DFT results

tetragonal Sr<sub>2</sub>LaPd<sub>4</sub>Sn<sub>3</sub> (No. 115) / r2SCAN meta-GGA / mean Bader charge (Sr): 1.41 e / mean Bader charge (La): 1.34 e / mean Bader charge (Pd): -0.97 e / mean Bader charge (Sn): -0.09 e
orthorhombic Pd<sub>3</sub>Au<sub>4</sub>In (No. 71) / r2SCAN meta-GGA / mean Bader charge (Pd): -0.12 e / mean Bader charge (Au): -0.14 e / mean Bader charge (In): 0.92 e
rhombohedral Ba<sub>2</sub>AmSbO<sub>6</sub> (No. 148) / r2SCAN meta-GGA / mean Bader charge (Ba): 1.58 e / mean Bader charge (Am): 2.06 e / mean Bader charge (Sb): 3.01 e / mean Bader charge (O): -1.37 e
monoclinic Sc(NH<sub>3</sub>)(NH<sub>2</sub>)F<sub>2</sub> (No. 14) / r2SCAN+rVV10 / mean Bader charge (Sc): 2.16 e / mean Bader charge (N): -1.34 e / mean Bader charge (H): 0.42 e / mean Bader charge (F): -0.80 e
monoclinic Cu<sub>2</sub>AgAu<sub>2</sub>Zn<sub>2</sub> (No. 12) / r2SCAN meta-GGA / mean Bader charge (Cu): 0.09 e / mean Bader charge (Ag): 0.06 e / mean Bader charge (Au): -0.54 e / mean Bader charge (Zn): 0.42 e
C18H20N2 (P21/c) / r2SCAN+rVV10 / mean Bader charge (C): 0.09 e / mean Bader charge (H): 0.05 e / mean Bader charge (N): -1.26 e
cubic LaMgCd<sub>2</sub> (No. 225) / r2SCAN meta-GGA / mean Bader charge (La): 1.24 e / mean Bader charge (Mg): 1.34 e / mean Bader charge (Cd): -1.29 e
orthorhombic YMnInSe<sub>3</sub> (No. 63) / r2SCAN+rVV10 / mean Bader charge (Y): 1.93 e / mean Bader charge (Mn): 1.00 e / mean Bader charge (In): 0.67 e / mean Bader charge (Se): -1.20 e
trigonal RbAgRhF<sub>6</sub> (No. 149) / r2SCAN meta-GGA / mean Bader charge (Rb): 0.94 e / mean Bader charge (Ag): 0.88 e / mean Bader charge (Rh): 1.97 e / mean Bader charge (F): -0.63 e
triclinic NaClO<sub>2</sub>·3H<sub>2</sub>O (No. 2) / r2SCAN+rVV10 / mean Bader charge (Na): 0.89 e / mean Bader charge (H): 0.62 e / mean Bader charge (Cl): 0.98 e / mean Bader charge (O): -1.12 e
monoclinic Sc<sub>2</sub>Co<sub>17</sub>C<sub>2</sub> (No. 12) / r2SCAN meta-GGA / mean Bader charge (Sc): 1.69 e / mean Bader charge (Co): -0.05 e / mean Bader charge (C): -1.30 e
hexagonal Rb<sub>2</sub>Mo<sub>3</sub>O<sub>9</sub>(SeO<sub>3</sub>) (No. 173) / r2SCAN meta-GGA / mean Bader charge (Rb): 0.92 e / mean Bader charge (Mo): 2.83 e / mean Bader charge (Se): 2.11 e / mean Bader charge (O): -1.04 e